Computed values

Re-doped ZnO (P63mc, 2.78% of Zn sites substituted, 1.2×10²¹ cm⁻³), dopants neutral and periodically arranged, cell fixed at undoped r2SCAN, Wyckoff site symmetry 1, no SOC by HSE06 on r2SCAN geometries (remark: not checked against measurements; another form is close in energy, and other methods may prefer it) → theoretical mean energy of the lowest spin-majority Re d level within the gap, measured from the valence-band maximum 0.48 eV, theoretical bottom of the lowest majority-spin Re d level in the gap (above the valence band edge) 0.46 eV, theoretical upper bound of the lowest majority-spin Re d level within the band gap, measured from the VBM 0.51 eV, filling of the lowest majority-spin Re d level in the gap 100 %, share on Re of the lowest majority-spin Re d level in the gap 66 %